Task: estimate the PBEsol, harmonic result for Ta₂B (ditantalum boride) (I4/mcm).
Answer: lowest Γ-point optical phonon frequency (PBEsol, negative if imaginary) -139 cm-1, highest Γ-point phonon frequency without LO-TO splitting (PBEsol) 571 cm-1, PBEsol frequency of the softest cell-doubling mode (negative values denote imaginary modes) 8 cm-1, PBEsol frequency of the most unstable phonon mode (negative, or 0 if no mode is unstable) -139 cm-1 and ω_max (PBEsol phonons) 574 cm-1